Within r2SCAN on HSE06 geometries, the point defect Hf(Mg) in rock-salt magnesium monoxide (charge +1, spin 1/2, about D4h symmetry, nucleus: Hf with 6 O at 2.08 to 2.17 Å, part of the defect and with the most spin) is found to have a N↑ − N↓ in the atom's Voronoi cell of 0.641 electrons.
Within r2SCAN+rVV10, the band of the Si-O stretch of OH bonded to Si (3 modes per cell) at the reacting site before the step O-H* + SiMe3Cl → O-SiMe3* + HCl on amorphous SiO2 with a surface OH density of 4.1 nm⁻² (1.5 nm² supercell) (remark: such values missed their lab check in r2SCAN+rVV10; one small patch, and a learned potential made the glass) is found to have a harmonic wavenumber of the lowest mode in the band of 933 cm^-1, a maximum harmonic wavenumber among the band's modes of 978 cm^-1, a ν̃_harm (E ⊥ surface) of 965 cm^-1 and a harmonic wavenumber for an electric field parallel to the surface of 946 cm^-1.